Computed values

We ran PBE0-D3(BJ)/SMD//B3LYP-D4 on aqueous-phase rupture of the Si–O linkage by the HF/H₃O⁺ pair in tin silicate modeled as the cluster Si(OH)₃-OSn(OH)₃ (3 additional explicit water molecules, 1 M preassociated etchant, associative pathway) (remark: this method missed its lab check; includes the metal's uptake of water; the metal may hold too few waters; forms with a further bridge, which can be much lower, were left out) and found that its ΔG_PC relative to isolated reactants (T = 25 °C) is -50.1 kJ mol⁻¹.